DFT results

HSE06 predicts that Ca₃Sn₂O₇ [Cmc2₁] has a total magnetic moment per atom of 0.00 μ_B/atom.
r2SCAN gives LuPtAu₂ [Pmmn] a total magnetic moment per atom of 0.00 μ_B/atom.
r2SCAN gives CsCl-type CaCd a total magnetic moment per atom of 0.00 μ_B/atom.
HSE06 predicts that PmTiO3Cl [C2/m] (remark: 4f moments left out) has a total magnetic moment per atom of 0.00 μ_B/atom.
r2SCAN gives TiMo₂AlC₂ [P6₃/mmc] a total magnetic moment per atom of 0.00 μ_B/atom.
HSE06 predicts that TiSn₄O₁₀ [P4̄2₁m] has a total magnetic moment per atom of 0.00 μ_B/atom.
r2SCAN gives PdCu₄ [Cmmm] a total magnetic moment per atom of 0.00 μ_B/atom.
r2SCAN predicts that BaPd₄Tl₂ [I4/mcm] has a total magnetic moment per atom of 0.00 μ_B/atom.
r2SCAN predicts that ordered Mg₀.₅Zn₀.₅S [P4̄m2] has a total magnetic moment per atom of 0.00 μ_B/atom.
r2SCAN gives HfTe₄ [P4/mcc] a total magnetic moment per atom of 0.00 μ_B/atom.
r2SCAN gives ordered ZnSe₀.₂₅S₀.₇₅ [R3m] a total magnetic moment per atom of 0.00 μ_B/atom.
PBEsol gives Mg₃NiRh₂ [Cmmm] a total magnetic moment per atom of 0.00 μ_B/atom.
r2SCAN gives zinc-blende GaSb [F-43m] a total magnetic moment per atom of 0.00 μ_B/atom.
r2SCAN+U predicts that CaMgFe₂Ti₄O₁₂ [Immm] (remark: the magnetic order is undecided) has a total magnetic moment per atom of 0.40 μ_B/atom.
HSE06+D3 gives ordered Hg₀.₂Cd₀.₈Se [R3m] a total magnetic moment per atom of 0.00 μ_B/atom.
r2SCAN predicts that PaZnGa [P6₃/mmc] (remark: the magnetic order is undecided) has a total magnetic moment per atom of 0.00 μ_B/atom.